Calculated properties

Ge4NiPd3Pt4 (I-42m, No. 121); r2SCAN; mean atomic volume 15 Å³/atom
CoCu4In6Ir (C2/m, No. 12); HSE06; mean atomic volume 16 Å³/atom
Mo5Nb2Ti2 (Immm, No. 71); PET-MAD-S 1.6 (machine-learned potential); mean atomic volume 16 Å³/atom
Pt5In2Ga (Pbam); PET-OMat-S (machine-learned potential); mean atomic volume 17 Å³/atom
Ga2GeSe (I-42d, No. 122); HSE06; mean atomic volume 24 Å³/atom
Br2Cl4Cs2Ir (I4/mmm, No. 139); r2SCAN; mean atomic volume 31 Å³/atom
Ca3MgN6Nb2 (P1, No. 1); MS1; mean atomic volume 15 Å³/atom
Ag8Au2BiSb3Sn2 (Fmm2, No. 42); r2SCAN; mean atomic volume 21 Å³/atom
Au2Ge3InMg3 (Cm, No. 8); MACE-MPA-0 (machine-learned potential); mean atomic volume 21 Å³/atom
orthorhombic perovskite cadmium hafnate; r2SCAN; mean atomic volume 12 Å³/atom
BaGe2MgPt (I-4m2, No. 119); PBEsol; mean atomic volume 22 Å³/atom
CuNbSe2 (P63mc, No. 186); PET-OMat-S (machine-learned potential); mean atomic volume 19 Å³/atom
AlPt5 (P-62m, No. 189); r2SCAN; mean atomic volume 15 Å³/atom
O6SSe2Yb6 (P-31m, No. 162); MACE-MPA-0 (machine-learned potential) (remark: doubtful: it relaxed to a cell whose proportions differ from the given one's by over 8%); mean atomic volume 19 Å³/atom
SbAsSe4 (Cm); r²SCAN+D3(BJ); mean atomic volume 26 Å³/atom
Y3AsP2O12 (C222); r2SCAN; mean atomic volume 21 Å³/atom